First-principles data

A pair made of a substitutional Be impurity at the Si site and a substitutional P impurity at the C site in 4H-carborundum (polytype: 4H, defect charge: 0, total spin: 1/2, Si site: hexagonal, C site: quasi-cubic, approx. defect point group: C1) was studied in DD-PBE0 on HSE06 geometries, where its total beryllium spin population equals 0.06 electrons, its total carbon spin population equals 0.61 electrons, its total phosphorus spin population equals 0.23 electrons and its total silicon spin population equals 0.10 electrons.
Be on Ga's site next to a vacancy of Ga in wurtzite GaN (space group P63mc) (charge -1, spin 3/2, about C1 symmetry) was studied in DD-PBE0 on HSE06 geometries, where its total beryllium spin population equals 0.00 electrons, its total gallium spin population equals -0.03 electrons and its total nitrogen spin population equals 3.03 electrons.